Crystal & Space group & System & Functional & Remark & Result \\
\hline
Ir(cyclo[CCHCHCHCH]) adsorbed on Al/Ir-terminated IrAl(110) & - & - & optB88-vdW//rev-vdW-DF2 & the same calculation in rev-vdW-DF2 missed its lab check & E_form (ref. Ir(s), CH4(g), H2(g)) 6.25 eV \\
HfO2/SiO2 on Si0.75Ge0.25(001) strained to Si & - & O atom (bonded to 2 Si at 1.61 to 1.65 Å with an angle of 148°; 2.2 Å from the defect's centre; 1.1 Å into the amorphous SiO2 from the Si0.75Ge0.25/SiO2 interface at the channel's upper face) at an O vacancy (charge 0; at the Si0.75Ge0.25/SiO2 interface at the channel's upper face) in a stack & PBEsol ΔSCF on HSE06 geometries & atoms' shifts narrowly missed their lab check; one small model of the interface; the alloy is an ordered stand-in & O 1s core-level shift relative to the mean binding energy inside the defect-free amorphous SiO2 on the channel's upper face -0.60 eV; initial-state part of the O 1s shift (relative to the mean line inside the amorphous SiO2 on the channel's upper face without the defect) 0.03 eV; final-state (screening) part of the O 1s shift (relative to the mean line inside the amorphous SiO2 on the channel's upper face without the defect) -0.63 eV \\
rutile SnO2 & P42/mnm & tin vacancy (V_Sn), charge -4, atom: Sn with 6 O at 1.95 to 2.15 Å, 3.1 Å from the defect & PBEsol ΔSCF on r2SCAN geometries & such values missed their lab check, which had only other elements & Sn 3d core-level shift relative to the perfect crystal -1.86 eV \\
surface-hydroxylated α-Al2O3(0001) with bridge-bonded OH at an areal density of 15.3 nm⁻² & - & band of the C-H stretch of CH bonded to two C and Hf (the higher in wavenumber of 2 such; 4 modes per cell) at the reacting site after the step O-H* + Hf(MeCp)2Me(OMe) → O-Hf(MeCp)2(OMe)* + CH4, 1.4 nm² per periodic cell & r2SCAN+rVV10 & such values missed their lab check in r2SCAN+rVV10; the product may have lower forms & lowest harmonic frequency in the band 3192 cm⁻¹; harmonic frequency ω of the band's highest-frequency mode 3252 cm⁻¹; harmonic vibrational frequency for an electric field normal to the surface 3229 cm⁻¹; harmonic IR band position for light polarized parallel to the surface 3220 cm⁻¹ \\
bare Ru(0001) & - & ordered monolayer of the amine C6H7N (R-NH2 → RNH2*, R = phenyl), 3.17 molecules per nm², 1 per cell & optB88-vdW on rev-vdW-DF2 geometries & not checked against measurements & average reaction energy per adsorbate (uncoated surface and gas as reference, negative = favourable) -1.45 eV \\
a-InGaZnO4 at a low density of 5.24 g/cm³ & - & In atom (bonded to 4 O; 2.72 Å from the defect) at an O vacancy holding two H (charge 0; as two H on metals; the missing O was bonded to 1 In, 1 Ga and 1 Zn; nearest metals Ga at 1.7 Å, Zn at 1.8 Å, In at 2.7 Å, Zn at 2.8 Å and In at 3.5 Å) & HSE06 on r2SCAN geometries & such values missed their lab check, which had only other elements; a learned potential made the glass & ¹¹⁵In quadrupolar coupling constant C_Q 532 MHz \\
Al3Sc & Pm-3m & He bound to the Sc vacancy, nearest neighbors of He: 12 Al & PBEsol on rescaled r2SCAN geometries & not checked against measurements & binding energy E_b between the vacancy and the He interstitial (zero-point vibrations omitted, positive if binding is favourable) 2.12 eV; He–vacancy binding energy (relative to interstitial He, positive for attraction, with r2SCAN ZPE correction) 2.15 eV \\
Te-substituted Pbca Hf0.5Zr0.5O2 (antipolar orthorhombic), Te/(all cations) = 3.12% & - & cell and ions relaxed to zero stress, single Zr16Hf15TeO64 SQS cell & HSE06 on r2SCAN+rVV10 geometries & not checked against measurements & shift of the highest occupied level from its position in the polar Pca2_1 phase, using anion alignment 0.04 eV; ΔE_CBM vs polar Pca21 phase (anion alignment) -0.16 eV \\
amorphous GaZnO_x (Ga/Zn = 2/1) & - & Ga atom (bonded to 4 O; 3.31 Å from the defect) at an O vacancy holding one H (charge +1; as H on metal; the missing O was bonded to 2 Ga and 1 Zn; nearest metals Ga at 1.8 Å, Zn at 2.2 Å, Ga at 2.8 Å, Ga at 3.1 Å and Ga at 3.3 Å) & r²SCAN & such values missed their lab check; a learned potential made the glass & C_Q (e²qQ/h) of ⁷¹Ga -15.9 MHz; asymmetry parameter η of the electric field gradient tensor 0.29 \\
the aqueous cleavage of the Al-O bond of Al(OH)F(H2O)-OAl(OH)2(H2O) (a cluster model of Al2O3) by HF with H3O⁺ & - & 3 further explicit waters, etchant at 1 mol/L, its parts already together, a path on which the metal first binds the new group & PBE0-D3(BJ)/SMD//B3LYP-D4 & this method missed its lab check; the metal has fewer neighbors than in many solids, so may react far more easily than its film; the metal may hold too few waters; ωB97M-V's barriers on metals are below measured ones; forms with a further bridge, which can be much lower, were left out & ΔG‡ at 25 °C (maximum rise in G from the reactants or any prior minimum) 47.8 kJ/mol; log10(k_Eyring/s⁻¹) per bond at 25 °C with 1 mol/L pre-associated etchant 4.4 \\
amorphous In-Ga-Zn oxide (In:Ga:Zn = 3:1:2) & - & O atom (bonded to 1 In, 1 Ga and 1 Zn at 1.84 to 2.32 Å), defect-free, quenched sample 4 & LAK on r2SCAN geometries & such values missed their lab check; a learned potential made the glass & C_Q(¹⁷O) -3.31 MHz \\
gaseous AlH2(SiH3) & - & name: dihydrido(silyl)aluminium & binary-encounter-Bethe (BEB) theory on Hartree-Fock orbitals with an ωB97M-V threshold & not checked against measurements & total electron impact ionisation cross-section at 70 eV 8.62 Å²; total electron impact ionisation cross-section at 100 eV 7.85 Å²; total electron impact ionisation cross-section at 200 eV 5.66 Å²; total electron impact ionisation cross-section at 500 eV 3.08 Å²; total electron impact ionisation cross-section at 1000 eV 1.81 Å² \\
transition state of the gas-phase ligand exchange SiH(N(CH3)2)3 + AlH3 → SiH2(N(CH3)2)2 + AlH2(N(CH3)2) & - & singlet PES & ωB97X-D3(BJ) & - & Al···N separation in the nascent bond 1.95 angstrom; BO_Mayer(Al–N) of the forming bond 0.61 \\
Si(111) terminated with one H per outermost Si atom & - & etch step (*Si)3SiH + HF(g) + H2O(g) → (*Si)3SiF + H2(g) + H2O(g) (HF replacing H, with H2O as the proton's relay), 1.15 nm² slab cell & RPBE//r2SCAN+rVV10 & r2SCAN+rVV10 missed its lab check on barriers & ΔE‡ relative to the adsorbed state 1.43 eV; TS energy relative to separated reactants 1.23 eV; reverse barrier from the adsorbed products 2.12 eV \\
beta-Si3N4 & P63/m & C on Si's site next to Ge on Si's site, charge -1, C1 symmetry, local vibrational mode: the only one found about its light atoms, mostly of atoms other than the defect's C, in a phonon gap & r²SCAN & the defect has a further local mode, which wasn't calculated & fractional contribution of the defect's carbon atom to the kinetic energy of the mode 0.02 \\
Li2AuGa & F-43m & - & HSE & not checked against measurements & product of bulk resistivity and electron mean free path, ρ₀λ, for constant mean free path 8.90 ×10⁻¹⁶ Ω m² \\